Computed values

| Formula | Space group | System | Functional | Remark | Result |
|---|---|---|---|---|---|
| Ag1 F2 Na1 | R-3m | - | PBEsol | - | formation enthalpy -1.80 eV/atom |
| Cd6 S1 Se5 | Cmmm | - | LDA | - | calculated electronic band gap 0.00 eV |
| rock-salt MgSe | Fm-3m | Mo substituting for Mg, 1 in 27 | r²SCAN | - | lattice parameter a 5.478 Å; ⟨dNN⟩ (dopant site, 6-fold coordination) 2.694 Å; change in cell volume per atom 0.270 % |
| Ag3 Cd2 Cu1 Ge2 S2 Te6 | P1 | - | HSE06 | - | volumetric mass density 5.697 g/cm³; mean nearest-neighbour distance 2.495 Å; lattice parameter a 7.500 Å; unit-cell edge length b 7.542 Å; c 8.628 Å; Cu–neighbour distance averaged over the 4 closest atoms 2.558 Å |
| gallium monoxide | - | (110) film, approximately 9 Å thick, with In on the outermost Ga sites | PBEsol | - | electron work function 4.74 eV |
| SrZn3Ga9 | P-1 | neutral H interstitial, 26-atom cell, from the pure elements | r²SCAN | - | E_form 0.34 eV |
| SrMg2As2 | P-3m1 | (11-20) surface, 17.6 Å film | LDA | - | electron affinity (EA) 3.30 eV |
| Ge1 La1 Pd2 Sb1 | P4/nmm | - | HSE12 | - | calculated electronic band gap 0.00 eV |
| Hf5 Te8 | C2/m | neutral B in an interstitial position, 26 atoms/cell | OFR2 | - | density of states N(E) averaged over approximately EF ± 0.4 eV 0.466 states/eV per atom |
| Nb1 Pt3 | - | (100) film, approximately 9 Å thick, with Ni on the outermost Pt sites | PBEsol | - | mean nearest-neighbour distance 2.537 Å; separation of the outermost nuclei along the surface normal 6.405 Å; substituent–host NN distance in the slab 2.477 Å |
| chromium(II) bromide | P42/mnm | (0 0 1) slab, slab thickness = 9.4 Å | r²SCAN | - | mean nearest-neighbour distance 2.556 Å; film thickness measured between the outermost atomic centers 7.269 Å; minimum atomic pair distance r_min 2.490 Å |
| Si1 Sn1 | Pmm2 | - | HSE06 | - | calculated maximum gap around the Fermi energy 0.300 eV; calculated HOMO-LUMO gap 0.300 eV |
| SnSi3 | Pmmn | (100) surface, 12.1 Å film, hydrogen-capped | HISS+SOC | - | electron affinity (EA) 3.31 eV |
| Ag3 As2 Cs1 Rb2 | R-3m | - | PBEsol | - | Voigt–Reuss–Hill shear modulus 11.35 GPa; E_Hill 29.37 GPa; elastic stiffness constant C11 38.47 GPa; elastic stiffness constant C12 12.61 GPa; elastic stiffness constant C13 17.44 GPa; elastic stiffness constant C33 43.18 GPa |
| Ti2Ru3Sb2 | R3m | (11-20) surface, 6.5 Å film | r²SCAN | - | mean nearest-neighbour distance 2.579 Å; film thickness measured between the outermost atomic centers 4.816 Å; minimum atomic pair distance r_min 2.410 Å |
| Sn1 V1 | I4/mmm | (0 0 1) slab, slab thickness = 22.3 Å | BLYP | doubtful: it includes the strain energy of another functional's geometry | surface formation energy 0.28 J m⁻² |